Computed values

MgZn2S2Te (P3m1, no. 156) (using the CdZn2S2Te cell parameters) was studied in DFT-PBE, where its electron band mass equals 0.14 m0.

PtS (P42/mmc) (-2.25% uniaxial strain along [001], other dimensions held) was studied in revTPSS (remark: doubtful), where its electron band mass equals 0.31 m0.

AlBN2 (R3m, no. 160) (-1.5% biaxial strain parallel to (0001)) was studied in DFT-PBEsol, where its electron band mass equals 0.40 m0.

K4Br3Cl (Pm-3m, no. 221) was studied in r²SCAN+D3(BJ), where its electron band mass equals 0.40 m0.

Within DFT (LDA), BeSO4 (I-4) (+1.2% biaxial strain in the (001) plane) is found to have an electron band mass of 0.61 m0.

When unstrained SiC (zincblende, F-43m) is measured, the electron mass is 0.31 m_e. Within DFT-PBEsol, β-silicon carbide (-0.8% [110] uniaxial strain) is found to have an electron band mass of 0.29 m0.

Within PBE+D3, magnesium telluride (F-43m, no. 216) is found to have an electron band mass of 0.18 m0.

cubic BAs (F-43m) (-1.6% biaxial strain in the (111) plane) was studied in GFN1-xTB (tight binding), where its electron band mass equals 0.34 m0.

Nowotny–Juza LiMgAs (at 10 GPa) was studied in DFT-PBEsol, where its electron band mass equals 0.28 m0.

Nowotny–Juza lithium zinc phosphide (at 12 GPa) was studied in DFT-PBEsol, where its electron band mass equals 0.31 m0.

cubic perovskite caesium germanium bromide (using the CsCdBr3 cell parameters) was studied in PBE+D3(BJ)+SOC (remark: doubtful: the gap is so narrow that the bands may be inverted), where its electron band mass equals 0.06 m0.

Within PBE+D4, magnesite (MgCO3) (R-3c) is found to have an electron band mass of 1.15 m0.

Within DFT-PBE, lithium zirconium nitride (P-3m1, no. 164) (+1.6% biaxial (0001) strain at constant perpendicular cell length) is found to have an electron band mass of 0.80 m0.

Within mBJ, ScAlN2 (P4/mmm, no. 123) is found to have an electron band mass of 0.37 m0.

In experiments on CdSe (P63mc), the electron mass is 0.13 m_e (mean value). Within revPBE, wurtzite CdSe (P63mc) is found to have an electron band mass of 0.07 m0.

rock-salt calcium sulphide (under uniaxial strain of +2% in the [001] direction, other dimensions fixed) was studied in DFT-PBEsol (remark: doubtful), where its electron band mass equals 0.41 m0.